* PdNb<sub>2</sub>Te<sub>6</sub> (C2/m, monoclinic): rVV10 volume 28 Å³/atom
* PtAu<sub>3</sub>Pd<sub>2</sub>Cu<sub>6</sub> (I4mm, tetragonal): EAM (force field) (remark: doubtful: it relaxed to a cell whose proportions differ from the given one's by over 8%) volume 14 Å³/atom
* Be<sub>4</sub>SO<sub>3</sub> (Imma, orthorhombic): PBEsol volume 9 Å³/atom
* HfTe2 (C2/m): rev-vdW-DF2 volume 30 Å³/atom
* SrPdNiGa<sub>5</sub> (Imm2, orthorhombic): PET-OMat-S (machine-learned potential) volume 19 Å³/atom
* CeRhP (I4<sub>1</sub>md, tetragonal): r2SCAN volume 19 Å³/atom
* Sr<sub>4</sub>Ni<sub>2</sub>Pt<sub>6</sub>Si<sub>3</sub>Ge<sub>5</sub> (Fmm2, orthorhombic): HSE06 volume 19 Å³/atom
* Ni2BiSbO8 (Imm2): r2SCAN volume 11 Å³/atom
* Sc<sub>2</sub>SnN (P6<sub>3</sub>/mmc, hexagonal): SevenNet-0 (machine-learned potential) volume 17 Å³/atom
* Ba<sub>8</sub>Ag<sub>2</sub>AsP (C2/m, monoclinic): r2SCAN volume 52 Å³/atom
* Cd<sub>3</sub>Hg<sub>3</sub>S<sub>4</sub>Se<sub>2</sub> (P1, triclinic): r2SCAN volume 27 Å³/atom
* TaVPt4Ni2 (C222): r2SCAN volume 14 Å³/atom
* Nb2TaW6 (C2/m): PET-OMat-S (machine-learned potential) volume 17 Å³/atom
* ZnCd<sub>3</sub>Ga<sub>2</sub>N<sub>2</sub>O<sub>4</sub> (P1, triclinic): HSE06 volume 14 Å³/atom
* ordered HfSi<sub>0.5</sub>Ge<sub>0.5</sub> (P4/mmm, tetragonal): PET-OMAD-S (machine-learned potential) volume 19 Å³/atom
* Ir<sub>2</sub>Rh<sub>3</sub>NiPt (P-1, triclinic): PET-OMat-S (machine-learned potential) volume 14 Å³/atom
* ordered Mo<sub>0.5</sub>W<sub>0.5</sub>Pt<sub>2</sub> (C2/m, monoclinic): r2SCAN volume 15 Å³/atom
* Y<sub>2</sub>ScIrGa<sub>3</sub>Ge<sub>2</sub> (Amm2, orthorhombic): N12 volume 18 Å³/atom
* PtAgBi<sub>2</sub> (P-3m1, trigonal): PET-OMat-S (machine-learned potential) volume 25 Å³/atom
* antifluorite magnesium methanide: PBEsol volume 13 Å³/atom
* NbW6Al (C2/m): r2SCAN volume 16 Å³/atom
* MoWRu<sub>5</sub>Cu (Amm2, orthorhombic): PET-OMAD-S (machine-learned potential) volume 14 Å³/atom
* InGeGaTe<sub>3</sub> (P3m1, trigonal): MACE-MPA-0 (machine-learned potential) volume 28 Å³/atom
* Hf<sub>2</sub>Nb<sub>2</sub>CoNiGe<sub>4</sub> (Cm, monoclinic): PBEsol volume 15 Å³/atom